* NbC (F-43m), (110) surface, 6.8 Å film: PBE electron work function 3.93 eV [lab value: NbC (Fm-3m): work function 3.8 eV]
* β1-ZnNi (P4/mmm), (1 1 0) slab, 7.5 Å film: RPBE electron work function 4.33 eV
* NiZrGe2 (Pmn21), (1 0 0) slab, 5.9 Å film: r²SCAN electron work function 4.22 eV
* WMoTe4 (Pmn21), sheet, 1 layer: optB88-vdW electron work function 4.57 eV
* Fe2PtNi (Pmmm), (110) surface, 4.2 Å film: WC electron work function 4.97 eV
* Ni2Ta, thin (110)-oriented layer, about 11 Å thick, with Ti for the outermost Ni: r²SCAN electron work function 4.52 eV
* NiCoSi4 (P4/mmm), (1 0 1) slab, 12.3 Å film: PBEsol electron work function 4.93 eV
* orthorhombic platinum monosilicide, (0 1 0) slab, 3.6 Å film: PBEsol electron work function 5.05 eV [lab value: PtSi (Pnma): work function 5.4 eV (300 K)]
* RhAl (rhodium aluminide), thin (110)-oriented layer, about 8 Å thick: r²SCAN electron work function 4.85 eV
* CoPtO2 (R-3m), (11-20) slab, 8.4 Å film: PBEsol electron work function 4.61 eV
* Al3Cu (R-3m), (11-20) slab, 8.5 Å film: LDA electron work function 4.17 eV
* alpha-nickel sulphide (P63/mmc), (10-10) slab, 11.8 Å film: PBEsol electron work function 5.38 eV
* orthorhombic nickel monogermanide, (1 0 0) slab, 10.5 Å film: r²SCAN electron work function 4.74 eV
* MoOS (P4/nmm), sheet, 1 layer: PBE electron work function 5.14 eV
* YNi2Si2 (I4/mmm), (100) surface, 5.9 Å film: r²SCAN electron work function 4.18 eV
* MoN (P63/mmc), (11-20) surface, 5.6 Å film: PBE electron work function 4.27 eV [lab value: MoN (phase not stated): work function 5.33 eV (capacitor top electrode material)]
* AlZnPd, thin (110)-oriented layer, about 8 Å thick: revPBE electron work function 3.93 eV
* Al (aluminium), thin (111)-oriented layer, about 9 Å thick: revPBE electron work function 3.97 eV
* TiIrSi2 (P21/m), (001) surface, 18.1 Å film: WC electron work function 4.91 eV
* NbMoSe4, sheet: rev-vdW-DF2 electron work function 5.66 eV
* Pd2SrGe2 (I4/mmm), (1 0 0) slab, 6.6 Å film: PBEsol electron work function 3.72 eV
* L12 HfAl3 (Pm-3m), (111) surface, 7.0 Å film: PBE electron work function 4.45 eV
* B20 RhSi (P213), (001) surface, 7.1 Å film: PBEsol electron work function 4.51 eV
* WTa2N3 (P-62m), (10-10) slab, 8.9 Å film: PBEsol electron work function 4.67 eV